Compound  Space group  Functional  Result
Mg3Ni3MnO8  R-3m, no. 166  HSE06  calculated energy gap 3.45 eV
BaPbGeO4  P212121  r²SCAN  E(VB) − E(VB−1) 0.00 eV
Fr3NaCd2F9  P-3m1  r²SCAN  calculated Eg (insulating spin channel) 5.48 eV
Ca5Zn3  P4/mmm, no. 123  r²SCAN  V/N 28.8 Å³/atom
FePdF6  R-3, no. 148  r2SCAN+U  shear modulus of elasticity 29.5 GPa; E 69.0 GPa; ν 0.17; D_calc 4.55 g/cm3; bulk modulus 30.6 GPa; universal anisotropy index (5G_V/GR + KV/KR − 6) 3.4
Fe2Ge  P-62m, no. 189  r²SCAN  mean Fe Bader volume 11.5 Å3; mean Ge Bader volume 14.6 Å3
hafnium tritelluride  P21/m, no. 11  r2SCAN+rVV10  orbital-resolved DOS at EF for Hf 5d (eV⁻¹ per Hf atom) 0.18; orbital-resolved DOS at EF for Te 5s (eV⁻¹ per Te atom) 0.015; orbital-resolved DOS at EF for Te 5p (eV⁻¹ per Te atom) 0.32
GdPdP  P63/mmc, no. 194  r²SCAN  P 3p orbital occupancy per atom 3.9; occupied P 3p band center relative to the Fermi level -3.73 eV
La3Mg3In8  Immm, no. 71  r²SCAN  orbital-resolved DOS at EF for La 5d (eV⁻¹ per La atom) 0.74; orbital-resolved DOS at EF for La 4f (eV⁻¹ per La atom) 0.085; orbital-resolved DOS at EF for In 5s (eV⁻¹ per In atom) 0.039; orbital-resolved DOS at EF for In 5p (eV⁻¹ per In atom) 0.22
AgTiF6  P-1, no. 2  r²SCAN  mean atoms-in-molecules (AIM) charge on Ag 1.38 e; mean atoms-in-molecules (AIM) charge on Ti 2.55 e; mean atoms-in-molecules (AIM) charge on F -0.65 e
Cu2Ag5Au4  P2/m, no. 10  r²SCAN  Fermi-level density of states g(EF) in the presence of SOC 0.26 per eV per atom
Li5PS4Cl2  Amm2, no. 38  r²SCAN  calculated minimum direct band gap 3.21 eV
Na4MgNp3N8  R-3m, no. 166  r2SCAN shifted to the HSE06 gap  long-wavelength refractive index 2.58; high-frequency dielectric constant ε∞ 6.67; n at 589 nm 2.81; optical anisotropy Δn in the long-wavelength limit 0.561; birefringence (λ = 589 nm) 0.711; threshold energy for direct absorption of 1 per micrometer 2.62 eV
cubic double perovskite Cs2KInCl6  -  r2SCAN+rVV10  bulk modulus B0 22 GPa
Pd8AgAs2  Cm, no. 8  r²SCAN  worst-axis ρ0λ 23.1 ×10⁻¹⁶ Ω m²
TaNb2Sb  Ama2, no. 40  r²SCAN  nearest-neighbour Nb–Nb distance 2.63 Å; shortest Ta–Nb distance 2.64 Å; shortest Nb–Sb distance 2.94 Å